## C14 TiZn2 (P63/mmc), (10-10) surface, 13.0 Å film
DFT (PBEsol) results
workfunction: 4.06 eV

## Ag2GaS3(010) surface (Cc), d_slab = 17.9 Å
HISS results
workfunction: 6.82 eV

## Fe2Co2Ni(100) surface (I4mm), d_slab = 4.9 Å
DFT (PBEsol) results
workfunction: 4.48 eV

## Ti3V2N4(001) surface (C2/m), d_slab = 12.4 Å
DFT (r2SCAN) results
workfunction: 3.83 eV

## Ti4Nb4Rh (I4/mmm), (100) surface, 9.6 Å film
DFT (PBEsol) results
workfunction: 3.55 eV

## Co2Ni2GeSi3(110) surface (Fmm2), d_slab = 11.0 Å
BEEF-vdW results
remark: doubtful
workfunction: 5.04 eV

## Ti3MoC3 (Cmcm), (001) surface, 10.7 Å film
r2SCAN+SOC results
workfunction: 4.18 eV

## TiNiCu2(010) surface (P21/m), d_slab = 7.5 Å
r2SCAN+rVV10 results
workfunction: 4.18 eV

## fluorite-type PtSn2(110) surface (Fm-3m), d_slab = 4.6 Å
hybrid DFT (HSE06) results
remark: doubtful
workfunction: 4.44 eV

## Y3Pd2Al(110) surface (P4/mmm), d_slab = 7.3 Å
AM05 results
workfunction: 2.87 eV

## Nb4SiBi2, slab cut parallel to the (100) plane, approximately 10 Å thick, indexed in the ordered unit cell, with Ta on the outermost Nb sites
DFT (r2SCAN) results
workfunction: 4.43 eV

## Zr4GeC2As(11-20) surface (P-6m2), d_slab = 6.7 Å
r2SCAN+D3(BJ) results
workfunction: 3.21 eV